{"compound": "W2FeB2", "space_group": "P4/mbm, tetragonal", "method": "DFT (PBEsol)", "electronic density of states near the Fermi level (within about 0.4 eV) [states/eV per atom]": 0.520, "spin polarization ratio near the Fermi energy [%]": -32.71, "largest atomic spin magnetic moment [μ_B]": 1.506}